Within r2SCAN, the (001) face of TiRbSe2 [C2/c] (11.0-Å-thick slab) is found to have a valence band maximum below the vacuum level of 4.11 eV.
Within PBEsol, the (110) surface of MgZnSe2 [I-42d] (8.2 Å film) is found to have a valence band maximum below the vacuum level of 6.02 eV.
Within HSE06@PBE, an isolated sheet of CdCl2 [R-3m] (1-layer slab) is found to have a valence band maximum below the vacuum level of 8.92 eV.
The (100) face of Ga5NAs4 [Imm2] (5.8-Å-thick slab) was studied in HISS (remark: doubtful: this k-mesh is coarse for a metal), where its valence band maximum below the vacuum level equals 5.78 eV.
The (11-20) face of ScYCSe [R3m] (8.9-Å-thick slab) was studied in HISS, where its valence band maximum below the vacuum level equals 4.34 eV.
The (010) surface of K2PdF3Br [Amm2] (19.8 Å film) was studied in HISS+SOC, where its valence band maximum below the vacuum level equals 6.23 eV.
Within r2SCAN, the (100) face of Zn3HgBeTe5 [Imm2] (6.4-Å-thick slab) is found to have a valence band maximum below the vacuum level of 5.15 eV.
The (100) surface of Ga2AlN2As [Imm2] (3.4 Å film) was studied in HSE03 (remark: doubtful: this k-mesh is coarse for a metal), where its valence band maximum below the vacuum level equals 4.24 eV.
Within PBEsol, the (001) face of VPbO3Cl [Pnma] (10.7-Å-thick slab) is found to have a valence band maximum below the vacuum level of 7.24 eV.
The (100) surface of FrLiPo [P4/nmm] (10.3 Å film) was studied in PBEsol, where its valence band maximum below the vacuum level equals 3.69 eV.
An isolated sheet of Zr3HfSe8 [R-3m] (3 ML) was studied in rVV10, where its valence band maximum below the vacuum level equals 5.70 eV.
Within r2SCAN, an isolated sheet of C3NH5Br [P-1] (1-layer slab) is found to have a valence band maximum below the vacuum level of 7.12 eV.
A sheet of ScSbS3 [P21/m] (2 layers) was studied in LDA, where its valence band maximum below the vacuum level equals 5.87 eV.
Within LDA, the (110) face of Sn4Pb2S3Se3 [P2/m] (7.2-Å-thick slab) is found to have a valence band maximum below the vacuum level of 5.08 eV.
Within HSE06, the (11-20) face of ZnHg2MgTe4 [R3m] (9.0-Å-thick slab) is found to have a valence band maximum below the vacuum level of 5.64 eV.
An isolated sheet of 1T-PtSe2 [P-3m1] (1-layer slab) was studied in r2SCAN, where its valence band maximum below the vacuum level equals 5.96 eV.
A (001) film of Ca2CdO3 (about 10 Å thick ({110} on the underlying cubic axes), with Mg for the outermost Ca) was studied in HSEsol, where its valence band maximum below the vacuum level equals 5.39 eV.
Within r2SCAN, the (010) face of BiScSr2O6 [P2_1/c] (11.6-Å-thick slab) is found to have a valence band maximum below the vacuum level of 6.15 eV.
The (100) face of HgLiFrSe2 [I-4m2] (6.6-Å-thick slab) was studied in HSE03, where its valence band maximum below the vacuum level equals 4.81 eV.
Within PBEsol, an isolated sheet of MnCa2I6 is found to have a valence band maximum below the vacuum level of 5.88 eV.
Within r²SCAN+D3(BJ), a sheet of BiInSb2Te6 [Pm] (2 layers) (remark: doubtful) is found to have a valence band maximum below the vacuum level of 5.02 eV.
The (11-20) face of Rb3OI [P6_3/mmc] (11.6-Å-thick slab) was studied in r²SCAN+D4, where its valence band maximum below the vacuum level equals 1.52 eV.
Within r2SCAN, the (11-20) face of In4N3As [P3m1] (3.7-Å-thick slab) is found to have a valence band maximum below the vacuum level of 5.46 eV.
Within PBEsol, the (100) face of TiZr2O6 [P4_2/mnm] (4.8-Å-thick slab) is found to have a valence band maximum below the vacuum level of 7.75 eV.